First-principles data

monoclinic zirconium oxide (space group #14), F-on-O substitution adjacent to a H interstitial by HSE -> E<sub>bind</sub> for Fermi level at the host's own trapped hole's level (positive = bound) -0.11 eV, E<sub>bind</sub> for Fermi energy at mid-gap (positive = bound) -0.11 eV, E<sub>bind</sub> for Fermi energy at the conduction band edge (positive = bound) 0.21 eV, E<sub>bind</sub> for neutral pair from neutral constituents (positive = bound) 2.43 eV
monoclinic hafnium dioxide, N-on-O substitution adjacent to a Cu interstitial by PBE0 (remark: the host may rearrange around N_O–Cu_i(+6); N_O–Cu_i(+6) may not be converged) -> E<sub>bind</sub> for N<sub>O</sub>[+4] + Cu<sub>i</sub>[+2] -> (N<sub>O</sub>–Cu<sub>i</sub>)[+6] (positive = bound) -1.54 eV
sapphire (aluminium oxide), C-on-Al substitution adjacent to a Zr-on-Al substitution by HSE -> E<sub>bind</sub> for C<sub>Al</sub>[+1] + Zr<sub>Al</sub>[+1] -> (C<sub>Al</sub>–Zr<sub>Al</sub>)[+2] (positive = bound) 0.66 eV
zinc monoxide, Li-on-Zn substitution adjacent to a Na-on-Zn substitution by HSE (remark: a level of Li_Zn(0) may be missing; Li_Zn probably holds its hole too weakly here; a level of Na_Zn may be missing) -> E<sub>bind</sub> for Fermi energy at the valence band edge (positive = bound) 0.39 eV, E<sub>bind</sub> for neutral pair from neutral constituents (positive = bound) 0.39 eV